DFT results

[PBEsol] ZrAl2PbO6 [P4/mmm]: cell volume per atom = 10.2 Å³/atom
[BLYP] Al3CuNi4 [P4/mmm], at the lattice parameters of Ni4AuAl3: density of states within about 0.2 eV of the Fermi energy = 0.559 states/eV per atom
[B1WC] GaTaO4 (gallium orthotantalate) [C2/m]: theoretical minimum direct energy gap = 5.880 eV
[HSEsol] Cu2Rh5Mn [I4/mmm], (100)-plane biaxial strain: +1.6%: magnetization M = 0.40 μ_B/atom
[HSE06] InGeBi [Cm]: theoretical band gap Eg = 0.00 eV
[PBEsol] AlGa2As3 [F222]: cell volume per atom = 18.3 Å³/atom
[M11] HgZn5S5Se [P3m1], -0.8% uniaxial strain along [0001]: theoretical minimum direct energy gap = 6.701 eV, median energy of optical transitions = 12.04 eV
[PBEsol] BaRa2Ga3Si3H3 [R3]: theoretical band gap Eg = 0.52 eV